First-principles data

| Formula | Symmetry | Method | Result |
|---|---|---|---|
| La2NpO6 | C2/m | r2SCAN | effective density of valence states at 300 K 2.3e+20 per cm³; distance to the next valence band of its spin 0.99 eV; distance to the valence top of the other spin 0.83 eV |
| CoF6Fr2Li | C2/m | r2SCAN+U | effective density of valence states at 300 K 2.8e+20 per cm³; distance to the next valence band of its spin 0.15 eV; distance to the valence top of the other spin 0.07 eV |
| Br6CsMnSm | P312 | r2SCAN+U+rVV10 | effective density of valence states at 300 K 3.8e+20 per cm³; distance to the next valence band of its spin 0.00 eV; distance to the valence top of the other spin 0.62 eV |
| AgCrF6Sr | P2_1/c | r2SCAN+U | effective density of valence states at 300 K 4.3e+20 per cm³; distance to the next valence band of its spin 0.00 eV; distance to the valence top of the other spin 0.21 eV |
| F5MoOTl2 | I4mm | r2SCAN+U+rVV10 | effective density of valence states at 300 K 1.4e+21 per cm³; distance to the next valence band of its spin 1.08 eV; distance to the valence top of the other spin 1.09 eV |
| CaInVCl6 | P312 | r2SCAN+U+rVV10 | effective density of valence states at 300 K 4.6e+19 per cm³; distance to the next valence band of its spin 0.72 eV; distance to the valence top of the other spin 0.00 eV |
| CrF6LiTl2 | Fm-3m | r2SCAN+U | effective density of valence states at 300 K 1.6e+20 per cm³; distance to the next valence band of its spin 0.07 eV; distance to the valence top of the other spin 0.46 eV |
| BGd3O9W | P6_3 | r2SCAN | effective density of valence states at 300 K 1.3e+20 per cm³; distance to the next valence band of its spin 0.00 eV; distance to the valence top of the other spin 0.06 eV |
| Cl8Ga2InPa | P2/m | r2SCAN+rVV10 | effective density of valence states at 300 K 6.5e+20 per cm³; distance to the next valence band 0.16 eV |
| EuO4P | P2_1/c | r2SCAN | effective density of valence states at 300 K 3.4e+20 per cm³; distance to the next valence band of its spin 0.00 eV; distance to the valence top of the other spin 0.18 eV |
| Ba2CdS5U | Cmc2_1 | r2SCAN+rVV10 | effective density of valence states at 300 K 8.8e+19 per cm³; distance to the next valence band of its spin 0.00 eV; distance to the valence top of the other spin 1.37 eV |
| Cl3Pu | P6_3/m | r2SCAN | effective density of valence states at 300 K 1.1e+21 per cm³; distance to the next valence band of its spin 0.03 eV; distance to the valence top of the other spin 1.82 eV |
| Ac6O12Os | R-3 | r2SCAN | effective density of valence states at 300 K 3.9e+20 per cm³; distance to the next valence band of its spin 0.00 eV; distance to the valence top of the other spin 1.07 eV |
| AsCrS | Pca2_1 | r2SCAN | effective density of valence states at 300 K 7e+19 per cm³; distance to the next valence band of its spin 0.02 eV; distance to the valence top of the other spin 0.10 eV |
| Br6CdCsPd | C2 | r2SCAN+rVV10 | effective density of valence states at 300 K 3.2e+20 per cm³; distance to the next valence band of its spin 0.73 eV; distance to the valence top of the other spin 0.78 eV |
| C14H38N8NiO12 | P-1 | r2SCAN+rVV10 | effective density of valence states at 300 K 5.1e+20 per cm³; distance to the next valence band of its spin 0.88 eV; distance to the valence top of the other spin 1.04 eV |
| RaNbF6 | C2/m | r2SCAN | effective density of valence states at 300 K 2.6e+21 per cm³ |
| BaDyFe4O7 | P2_1 | r2SCAN+U | effective density of valence states at 300 K 1.4e+21 per cm³; distance to the next valence band of its spin 0.00 eV; distance to the valence top of the other spin 0.08 eV |
| MnO9P3 | Cc | r2SCAN+U | effective density of valence states at 300 K 1.1e+21 per cm³; distance to the next valence band of its spin 0.00 eV; distance to the valence top of the other spin 0.52 eV |
| MnCrVO4 | Imma | r2SCAN+U | effective density of valence states at 300 K 2.2e+20 per cm³; distance to the next valence band of its spin 0.08 eV; distance to the valence top of the other spin 0.68 eV |
| I6NaTi2 | C2 | r2SCAN+U+rVV10 | effective density of valence states at 300 K 1.9e+20 per cm³; distance to the next valence band of its spin 0.13 eV; distance to the valence top of the other spin 1.22 eV |
| C14H14CuN4O8 | P-1 | r2SCAN+rVV10 | effective density of valence states at 300 K 4.1e+20 per cm³; distance to the next valence band of its spin 0.79 eV; distance to the valence top of the other spin 0.77 eV |
| FOV | P2/m | r2SCAN+U | effective density of valence states at 300 K 2.9e+19 per cm³; distance to the next valence band of its spin 0.27 eV |
| AcNiO6Tc | P312 | r2SCAN+U | effective density of valence states at 300 K 1.5e+20 per cm³; distance to the next valence band of its spin 0.00 eV; distance to the valence top of the other spin 0.50 eV |